Tl5AuI4 (space group P4/m) / r²SCAN+rVV10 / density: 8.42 g/cm³ / energy above competing phases: 91 meV/atom / cohesive energy: 2.64 eV/atom
triclinic LiGd₂MoO₆ (space group P1̄, triclinic) / r²SCAN / density: 6.77 g/cm³ / energy above competing phases: 27 meV/atom / cohesive energy: 6.23 eV/atom
rhombohedral magnesium hexafluorozirconate (space group R3̄, rhombohedral) / r²SCAN / density: 3.12 g/cm³ / energy above competing phases: -3 meV/atom / cohesive energy: 5.55 eV/atom
rhombohedral Ba₃Dy₄O₉ (space group R32, rhombohedral) / GGA-PBE / density: 7.20 g/cm³ / energy above competing phases: 15 meV/atom
B2 potassium bromide / r²SCAN+rVV10 / density: 3.25 g/cm³ / energy above competing phases: 33 meV/atom / cohesive energy: 3.15 eV/atom [measured: KBr (NaCl structure, Fm-3m): cohesive energy = 2.94 eV per atom; KBr (rocksalt, Fm-3m): density = 2.75 g/cm³]
tetragonal LaPt₂Si₂ (space group P4/nmm, tetragonal) / r²SCAN / density: 10.62 g/cm³ / energy above competing phases: -83 meV/atom / cohesive energy: 6.11 eV/atom / states at Fermi level: 0.49 per eV per atom
Zr2TiTe2 (space group I4/mmm) / r²SCAN+D4 / density: 6.43 g/cm³ / energy above competing phases: 44 meV/atom / states at Fermi level: 0.47 per eV per atom
cubic Li₃Y₃Sb₄ (space group I4̄3d, cubic) / r²SCAN+rVV10 / density: 5.65 g/cm³ / energy above competing phases: 282 meV/atom / cohesive energy: 3.77 eV/atom
Ag3SCl (space group R3) / r²SCAN / density: 6.01 g/cm³ / energy above competing phases: 17 meV/atom / cohesive energy: 2.89 eV/atom
Ca6Pt3Sn (space group P63mc) / GGA-PBE / density: 5.96 g/cm³ / cohesive energy: 3.87 eV/atom / states at Fermi level: 0.49 per eV per atom
tetragonal CsCoCl₄ (space group I4₁/a, tetragonal) / r²SCAN+U+rVV10 / density: 2.84 g/cm³ / energy above competing phases: 96 meV/atom
triclinic RbFeSi₂O₆ (space group P1, triclinic) / r²SCAN+U / density: 3.09 g/cm³
cubic rubidium calcium chloride / r²SCAN / density: 2.49 g/cm³ / energy above competing phases: 15 meV/atom / cohesive energy: 3.91 eV/atom
triclinic potassium persulfate (space group P1̄, triclinic) / r²SCAN / density: 2.47 g/cm³ / energy above competing phases: 77 meV/atom / cohesive energy: 4.11 eV/atom [measured: density = 2.477 g/cm³ (293 K)]
tetragonal indium monofluoride (space group P4/nmm, tetragonal) / r²SCAN+rVV10 / density: 6.03 g/cm³ / cohesive energy: 3.64 eV/atom / states at Fermi level: 0.076 per eV per atom
cubic Cs₂AgMoCl₆ (space group Fm3̄m, cubic) / r²SCAN / density: 4.04 g/cm³ / energy above competing phases: -11 meV/atom / cohesive energy: 3.37 eV/atom
triclinic LiBiBeO₃ (space group P1̄, triclinic) / r²SCAN / density: 5.44 g/cm³ / energy above competing phases: 35 meV/atom / cohesive energy: 4.72 eV/atom
rhombohedral TlCr₂SbO₆ (space group R3̄, rhombohedral) / r²SCAN+rVV10 / density: 5.65 g/cm³ / energy above competing phases: 68 meV/atom / cohesive energy: 4.86 eV/atom
hexagonal GdZr₂B₆ (space group P6₃/mmc, hexagonal) / r²SCAN / density: 6.81 g/cm³ / cohesive energy: 6.69 eV/atom / states at Fermi level: 0.17 per eV per atom
dolomite-type SrSn(BO₃)₂ / GGA-PBE / density: 4.37 g/cm³ / energy above competing phases: -15 meV/atom / cohesive energy: 6.00 eV/atom
rhombohedral Ca₂AsCl (space group R3̄m, rhombohedral) / r²SCAN+rVV10 / density: 3.03 g/cm³ / energy above competing phases: 24 meV/atom / cohesive energy: 4.15 eV/atom
rhombohedral CoMnF₆ (space group R3̄, rhombohedral) / PBE+U / density: 3.65 g/cm³
RbMn2CuAs2 (space group P4/nmm) / r²SCAN+rVV10 / density: 5.40 g/cm³ / energy above competing phases: 73 meV/atom / cohesive energy: 3.42 eV/atom
cubic Ru₂FeGa (space group Fm3̄m, cubic) / r²SCAN / density: 10.32 g/cm³ / cohesive energy: 5.25 eV/atom / states at Fermi level: 0.645 per eV per atom
monoclinic (C₄H₆O₂)(Br₂) (space group C2/m, monoclinic) / r²SCAN+D4 / density: 2.01 g/cm³ / energy above competing phases: 277 meV/atom
Na6Pt3H10 (space group Fmmm) / r²SCAN / density: 4.62 g/cm³ / energy above competing phases: 10 meV/atom / cohesive energy: 2.89 eV/atom
rhombohedral CsBiS₂ (space group R3̄m, rhombohedral) / r²SCAN+rVV10 / density: 5.60 g/cm³ / cohesive energy: 3.30 eV/atom
Cr3C2N (space group R-3m) / GGA-PBE / density: 6.52 g/cm³ / energy above competing phases: 89 meV/atom / cohesive energy: 5.72 eV/atom / states at Fermi level: 0.30 per eV per atom
Cs2SnGeBr6 (space group Fm-3m) / r²SCAN+rVV10 / density: 4.36 g/cm³ / energy above competing phases: 20 meV/atom / cohesive energy: 3.09 eV/atom
orthorhombic Rb₂U₃O₉ (space group Pmmm, orthorhombic) / r²SCAN / density: 6.94 g/cm³ / energy above competing phases: 34 meV/atom / cohesive energy: 6.29 eV/atom
1T-niobium disulfide (space group P3̄m1, trigonal) / r²SCAN / density: 4.27 g/cm³ / energy above competing phases: 43 meV/atom / cohesive energy: 5.28 eV/atom / states at Fermi level: 0.67 per eV per atom [measured: NbS2 (phase not stated): density = 4.4 g/cm³, cohesive energy = 5.68 eV per atom]
monoclinic Sr₂LaBiO₆ (space group P2₁, monoclinic) / GGA-PBE / density: 6.33 g/cm³ / energy above competing phases: 14 meV/atom / cohesive energy: 5.23 eV/atom